Computed values

Crystal  Case  Functional  Remark  Pt 4f7/2 BE (vs. EF, one-point calibration to experiment) [eV]  ΔBE(Pt 4f7/2) vs. the substrate peak [eV]
uncovered (111) face of platinum  surface Pt atom (bonded to 9 Pt, and to Cl of the adsorbate; level with the adsorbate-free surface's top heavy atom; one of 3 alike) beside reacted Si2Cl6 (split into Cl3Si (on Pt), Cl2Si (on Pt) and Cl (on Pt)), coverage 0.94 × 10¹⁴ cm⁻²  PBEsol ΔSCF on r²SCAN+rVV10 geometries  its lab check passed, but had no case like this; other products may be lower  70.96  -0.10